## C40 chromium disilicide, at p = 10 GPa
LC-ωPBE results
calculated band gap: 5.89 eV
experiment: CrSi2 (C40, P6222) at ambient pressure: band gap = 0.35 eV (thermal gap, resistivity and Hall effect)

## Ta2O5 (Pmmn), +3% uniaxial strain along [010]
hybrid DFT (HSE06) results
calculated band gap: 3.74 eV
experiment: unstrained Ta2O5 (phase not stated): band gap = 4.2 eV (300 K)